Simulation summary

crystal & space group & case & theory & remark & result \\
\hline
ordered Rb$_{0.2}$K$_{0.8}$F & C2/m, monoclinic & - & HSE06 & - & polycrystalline shear modulus in the Voigt-Reuss-Hill approximation 16.72 GPa; VRH-averaged elastic modulus E 42.36 GPa; isotropic Poisson ratio (VRH) 0.267; speed of sound (longitudinal, polycrystalline) 4.343 km/s; isotropic aggregate V$_S$ 2.450 km/s; Debye temperature from elastic constants 298.5 K \\
K$_2$ThSb$_2$ & P$\bar{3}$m1, trigonal & - & MS1 & doubtful & hole conductivity effective mass (directional harmonic mean) 0.451 m0 \\
Ag$_5$Sn & R32, rhombohedral & (10$\bar{1}$0) biaxial strain, ε = +2.4% & vdW-DF-cx & - & volume per atom 19 Å^3/atom \\
Rb$_2$TeO$_2$F$_4$ & C2/m, monoclinic & - & SevenNet-0 (machine-learned potential) & - & formation energy per atom -2.1 eV atom⁻¹ \\
CrIr$_5$ & P$\bar{6}$2m, hexagonal & - & PBEsol & - & unit cell dimension a 4.685 Å; c lattice constant 4.295 Å; ρ 20.61 g/cm^3; average nearest-neighbor distance 2.649 Å \\
Au$_2$ZnSiS$_4$ & Pmn2$_1$, orthorhombic & -3.6% equibiaxial strain in (001), other strain components zero & HSE06 & - & lowest q = 0 optical phonon frequency ν$_{opt}$ (minus sign if imaginary) -37.28 cm⁻¹ \\
TaMoCN & R3m, rhombohedral & keeping the TaNbCN lattice & r2SCAN+SOC & - & DOS within ~0.2 eV of E$_F$ 0.363 states/eV per atom; average v$_F$ 5.497 10⁵ m/s \\
Cd$_2$Fe$_3$Si & R$\bar{3}$m, rhombohedral & (0001) biaxial strain, ε = +2.4% & r²SCAN & doubtful & E$_{strained}$ − E$_{unstrained}$ 10.60 meV atom⁻¹ \\
AuCuZn$_2$ & Pmmn, orthorhombic & - & AM05 & - & DOS within ~0.4 eV of E$_F$ 0.268 states/eV per atom \\
ScPdAs & F$\bar{4}$3m, cubic & - & PBEsol & doubtful & static ε$_r$ 22 \\
BaSrZnAsSb & Pm, monoclinic & - & rev-vdW-DF2 & - & volume per atom 34 Å^3/atom \\
Li3PS3 & R3m & - & SevenNet-l3i5 (machine-learned potential) & - & bulk modulus K 24 GPa \\